GaN (P63mc) with Te on 2.78% of the N sites (1.2×10²¹ cm⁻³), periodic array of neutral dopants, at the undoped r2SCAN lattice, no spin-orbit coupling by HSE06 on r²SCAN geometries (remark: not checked against measurements) → doping-induced conduction band edge shift (aligned at the host cores) -0.154 eV, spectral weight retained by the conduction band edge 92 %, proportion of the CBM wavefunction residing on Te 0.7 %
germanium-doped 3C-SiC (F-43m) with [Ge_C] = 4.5×10²⁰ cm⁻³ (0.926% of that sublattice), neutral dopants in a periodic supercell, undoped r2SCAN lattice parameters, without SOC by LAK on r²SCAN geometries (remark: not checked against measurements) → doping-induced conduction band edge shift (aligned at the host cores) -0.014 eV, spectral weight retained by the conduction band edge 99 %, proportion of the CBM wavefunction residing on Ge 0.8 %
P63mc 4H-SiC with 2.78% Sb occupancy of the C sublattice (1.3×10²¹ cm⁻³), periodic supercell, dopant charge state q = 0, h site next to 4 Si, undoped r2SCAN cell parameters, site point group 3m, SOC not included by DFT (r2SCAN) (remark: not checked against measurements; another form is close in energy, and other methods may prefer it) → doping-induced conduction band edge shift (aligned at the host cores) -0.182 eV, spectral weight retained by the conduction band edge 92 %, proportion of the CBM wavefunction residing on Sb 5.5 %
4H-SiC (P63mc) with Al on 2.08% of the C sites (1.0×10²¹ cm⁻³), periodic array of neutral dopants, site beside 4 Si (hexagonal), at the undoped r2SCAN lattice, site symmetry 3m, no spin-orbit coupling by DFT (r2SCAN) (remark: not checked against measurements; another form is close in energy, and other methods may prefer it) → doping-induced conduction band edge shift (aligned at the host cores) -0.006 eV, spectral weight retained by the conduction band edge 95 %, proportion of the CBM wavefunction residing on Al 2.0 %, CB edge exchange splitting (minority spin minus majority spin) 0.015 eV
4H-SiC:N (P63mc, 1.56% of Si sites, [N] = 7.6×10²⁰ cm⁻³), periodic supercell, dopant charge state q = 0, k site next to 4 C, undoped r2SCAN cell parameters, site point group C<sub>s</sub>, SOC not included by HSE06 on r²SCAN geometries (remark: not checked against measurements; another form is close in energy, and other methods may prefer it) → doping-induced conduction band edge shift (aligned at the host cores) 0.020 eV, spectral weight retained by the conduction band edge 88 %, proportion of the CBM wavefunction residing on N 1.0 %, CB edge exchange splitting (minority spin minus majority spin) 0.021 eV
germanium-doped 3C-SiC (F-43m) with [Ge_C] = 7.6×10²⁰ cm⁻³ (1.56% of that sublattice), neutral dopants in a periodic supercell, undoped r2SCAN lattice parameters, without SOC by TASK on r²SCAN geometries (remark: not checked against measurements) → doping-induced conduction band edge shift (aligned at the host cores) -0.016 eV, spectral weight retained by the conduction band edge 99 %, proportion of the CBM wavefunction residing on Ge 1.3 %
2H-WS<sub>2</sub> (space group P63/mmc) doped with 2.3×10²¹ cm⁻³ nitrogen occupying 6.25% of the sulfur sites, layered bulk, neutral dopants in a periodic supercell, undoped r2SCAN+rVV10 lattice parameters, without SOC by r²SCAN on r²SCAN+rVV10 geometries (remark: not checked against measurements; its carriers are neither clearly free nor bound) → doping-induced conduction band edge shift (aligned at the host cores) 0.149 eV, spectral weight retained by the conduction band edge 87 %, proportion of the CBM wavefunction residing on N 0.7 %
P63mc 4H-SiC with 6.25% N occupancy of the Si sublattice (3.0×10²¹ cm⁻³), periodic supercell, dopant charge state q = 0, k site next to 4 C, undoped r2SCAN cell parameters, site point group C<sub>s</sub>, SOC not included by DFT (r2SCAN) (remark: not checked against measurements; another form is close in energy, and other methods may prefer it) → doping-induced conduction band edge shift (aligned at the host cores) 0.156 eV, spectral weight retained by the conduction band edge 89 %, proportion of the CBM wavefunction residing on N 1.9 %, CB edge exchange splitting (minority spin minus majority spin) 0.029 eV
rhombohedral InGaZnO<sub>4</sub> (R3m) with Si substituting for 25% of the Zn (3.1×10²¹ dopants per cm³), periodically doped crystal, Ga and Zn segregated by layer, neutral dopants, cell held at the pristine r2SCAN size and shape, no spin-orbit interaction by TASK on r²SCAN geometries (remark: not checked against measurements) → doping-induced conduction band edge shift (aligned at the host cores) -0.419 eV, spectral weight retained by the conduction band edge 95 %, proportion of the CBM wavefunction residing on Si 1.5 %
P63mc 4H-SiC with 2.08% Sn occupancy of the C sublattice (1.0×10²¹ cm⁻³), periodic supercell, dopant charge state q = 0, h site next to 4 Si, undoped r2SCAN cell parameters, site point group 3m, SOC not included by HSE06 on r²SCAN geometries (remark: not checked against measurements; another form is close in energy, and other methods may prefer it) → doping-induced conduction band edge shift (aligned at the host cores) -0.042 eV, spectral weight retained by the conduction band edge 96 %, proportion of the CBM wavefunction residing on Sn 3.0 %
P63mc 4H-SiC with 2.78% Ge occupancy of the C sublattice (1.3×10²¹ cm⁻³), periodically repeated neutral dopants, k site coordinated by 4 Si, r2SCAN lattice constants of the pristine host, site symmetry 3m, no SOC by HSE06 on r²SCAN geometries (remark: not checked against measurements; another form is close in energy, and other methods may prefer it) → doping-induced conduction band edge shift (aligned at the host cores) 0.012 eV, spectral weight retained by the conduction band edge 97 %, proportion of the CBM wavefunction residing on Ge 1.7 %